At the r²SCAN level, an arsenic interstitial in ordered Mg0.25Zn0.75Se in No. 215 (atomically ordered alloy) (remark: the guest may have taken a host atom's site) shows a Bader charge of the As atom (defect charge +3) of 0.60 e. At the r²SCAN+rVV10 level, a substitutional arsenic impurity at the antimony site in stibnite Sb2S3 in No. 62 (substitutional on Wyckoff letter c (multiplicity 4), sulfur coordination number 5, mean neighbour distance 2.70 Å) shows a Bader charge of the As atom (defect charge +2) of 0.90 e, a Bader charge of the As atom (defect charge 0) of 0.90 e and a Bader charge of the As atom (defect charge -2) of 0.50 e.